Calculations on B on Ga's site next to Sn on Ga's site in wurtzite GaN (P63mc) (charge +1, C1 symmetry) with PBEsol at r²SCAN's lattice yield a mean distance from B to 3 N neighbours (for the defect's B) of 1.648 Å.